Calculated properties

PBEsol gives the Ge_Sb defect in As2Ga4PSb in I-4, no. 82 (1/4 substitution) a lattice constant a of 5.678 Å, a lattice constant c of 11.42 Å, a mean distance from the doped site to its 4 nearest neighbours of 2.426 Å and a change in volume per atom of -1.419 %.

PBE predicts that the Sb_Ge defect (site 5 of 5) in Ge5Si3 in P3m1, no. 156 (1/20 substitution) has a lattice constant a of 4.021 Å, a lattice constant c of 13.11 Å, a mean distance from the doped site to its 4 nearest neighbours of 2.630 Å and a change in volume per atom of 1.954 %.

PBEsol gives Al2AsSb in P-4m2, no. 115 a lattice constant a of 4.185 Å and a lattice constant c of 5.919 Å.

PBE predicts that intermetallic Co2Pd in P-3m1, no. 164 has a lattice constant a of 2.634 Å, a lattice constant c of 6.305 Å, a density of 9.829 g/cm³, a mean distance to the nearest neighbour of 2.498 Å and a shortest distance between two atoms of 2.430 Å.